Calculated properties

RbNa₂MnO₄ (I4̄, tetragonal) was studied in PET-OMat-S (machine-learned potential), where its mean atomic volume equals 17.6 Å³ per atom.

Within rev-vdW-DF2, C₁₄H₁₄B₂N₂O₁₂Pt (P1̄, triclinic) is found to have a calculated E_gap of 1.59 eV.

Within PBEsol+DMFT, Rh2CoSi (I4/mmm) is found to have a maximum dynamically screened moment of a d shell in the paramagnetic state of 1.255 μ_B, a max. instantaneous d moment of 1.752 μ_B and a quasi-particle mass in units of the bare band mass of 2.565.

Rb2CdGeSe4 (I-4) was studied in r2SCAN meta-GGA, where its electron effective mass m* equals 0.33 m₀.